Computed values

[r2SCAN meta-GGA] KBiTi2O6 in Fm-3m, No. 225, at 8 GPa: V/N = 11.3 A^3/atom
[PET-OMat-S (machine-learned potential)] HfTiSi2O8 in I-4m2, No. 119: V/N = 10.5 A^3/atom